| Crystal | Space group | Case | Functional | Remark | Result |
|---|---|---|---|---|---|
| Lu2O3 | R-3c | N substituting for O, 1 in 18 | r2SCAN+D4 | - | total magnetization of the cell 1 Bohr magnetons; largest single-site spin moment (m_max) 0.702 Bohr magnetons |
| Hg7STe6 | I-4m2 | gold dopant on a mercury site (site 4 of 4), 1 in every 14 substituted | DFT (r2SCAN) | doubtful | total magnetization of the cell 0.333 Bohr magnetons; largest single-site spin moment (m_max) 0.048 Bohr magnetons |
| weberite-type MgAg2InF7 | - | titanium dopant on an indium site, 1 in every 4 substituted | SOGGA11 | doubtful: the moment doesn't fit the electron count, so bands are partly filled on this k-mesh | total magnetization of the cell 0.888 Bohr magnetons; largest single-site spin moment (m_max) 0.785 Bohr magnetons |
| M-gadolinium niobate | - | europium dopant on a gadolinium site, 1 in every 4 substituted | DFT-PBEsol | - | total magnetization of the cell 27 Bohr magnetons; largest single-site spin moment (m_max) 6.874 Bohr magnetons |
| AgInGeS4 | I-4 | P substituting for S, 1 in 20 | DFT (r2SCAN) | - | total magnetization of the cell 1 Bohr magnetons; largest single-site spin moment (m_max) 0.404 Bohr magnetons |
| Ga4Al2N5P | R3 | O substituting for N (site 3 of 3), 1 in 10 | DFT (LDA) | doubtful | total magnetization of the cell 0.244 Bohr magnetons; largest single-site spin moment (m_max) 0.039 Bohr magnetons |
| CdZn5S5Se | Cm | arsenic dopant on a sulfur site (site 1 of 5), 1 in every 15 substituted | B3LYP | doubtful | total magnetization of the cell 0.000 Bohr magnetons; largest single-site spin moment (m_max) 0.000 Bohr magnetons |
| CrRuFeGe | R3m | Si substituting for Ge, 1 in 8 | DFT (r2SCAN) | doubtful | total magnetization of the cell 0.009 Bohr magnetons; largest single-site spin moment (m_max) 2.363 Bohr magnetons |
| KNaOsCl6 | P312 | Pb substituting for Na, 1 in 6 | r2SCAN+rVV10 | - | total magnetization of the cell 11 Bohr magnetons; largest single-site spin moment (m_max) 1.333 Bohr magnetons |
| Mg3HgS4 | Cmmm | neutral vacant mercury site, 32-site supercell | MS0 | doubtful: the moment doesn't fit the electron count, so bands are partly filled on this k-mesh | total magnetization of the cell 0.705 Bohr magnetons; largest single-site spin moment (m_max) 0.061 Bohr magnetons |
| ecandrewsite (zinc metatitanate) | - | bismuth dopant on a zinc site, 1 in every 8 substituted | DFT (r2SCAN) | - | total magnetization of the cell 1 Bohr magnetons; largest single-site spin moment (m_max) 0.209 Bohr magnetons |
| GaAl5As3Sb3 | Pm | titanium dopant on an aluminum site (site 2 of 5), 1 in every 20 substituted | v2-sregTM | - | total magnetization of the cell 0.998 Bohr magnetons; largest single-site spin moment (m_max) 0.830 Bohr magnetons |
| thortveitite-type scandium disilicate | - | selenium dopant on a scandium site, 1 in every 8 substituted | PBEsol+U | - | total magnetization of the cell 0.999 Bohr magnetons; largest single-site spin moment (m_max) 0.482 Bohr magnetons |
| nickel pyrovanadate | C2 | - | r2SCAN+rVV10 | - | total magnetization of the cell 12 Bohr magnetons; largest single-site spin moment (m_max) 1.665 Bohr magnetons |
| SrLaAsS | R3m | neutral vacant lanthanum site, 28-site supercell | DFT (r2SCAN) | - | total magnetization of the cell 2.994 Bohr magnetons; largest single-site spin moment (m_max) 0.317 Bohr magnetons |
| aluminum fluoride | Pm-3m | germanium dopant on an aluminum site, 1 in every 16 substituted | r2SCAN+rVV10 | - | total magnetization of the cell 1 Bohr magnetons; largest single-site spin moment (m_max) 0.345 Bohr magnetons |
| SrCa3Sn4O12 | Pm | indium dopant on a tin site (site 2 of 2), 1 in every 8 substituted | DFT-PBEsol | - | total magnetization of the cell 0.923 Bohr magnetons; largest single-site spin moment (m_max) 0.118 Bohr magnetons |
| calcium manganese pyrophosphate | P-1 | chlorine dopant on an oxygen site (site 7 of 7), 1 in every 28 substituted | DFT (LDA) | - | total magnetization of the cell 19 Bohr magnetons; largest single-site spin moment (m_max) 4.816 Bohr magnetons |
| Ba2MnO3 | C2/c | strontium dopant on a barium site (site 2 of 2), 1 in every 8 substituted | DFT-PBEsol | not the ground state | total magnetization of the cell 20 Bohr magnetons; largest single-site spin moment (m_max) 3.796 Bohr magnetons |
| CaZnAsCl | - | Se substituting for Cl in a sheet, 1 in 8 | DFT (r2SCAN) | doubtful: the moment doesn't fit the electron count, so bands are partly filled on this k-mesh | total magnetization of the cell 0.555 Bohr magnetons; largest single-site spin moment (m_max) 0.053 Bohr magnetons |
| BiTaO4 | P-1 | Nb substituting for Bi (site 1 of 2), 1 in 4 | TASK | - | total magnetization of the cell 2 Bohr magnetons |
| uranium oxytelluride | P4/nmm | neutral vacant uranium site, 24-site supercell | PBEsol+U | - | total magnetization of the cell 14.16 Bohr magnetons; largest single-site spin moment (m_max) 1.684 Bohr magnetons |
| Li17CoO18 | Cm | close pair | DFT-PBEsol | - | total magnetization of the cell 4 Bohr magnetons; largest single-site spin moment (m_max) 1.696 Bohr magnetons |
| copper(I) tetracyanoborate | P-43m | manganese dopant on a copper site, 1 in every 4 substituted | PBEsol+SOC | - | total magnetization of the cell 3.999 Bohr magnetons; largest single-site spin moment (m_max) 3.458 Bohr magnetons; largest orbital moment magnitude on any atom 0.025 Bohr magnetons |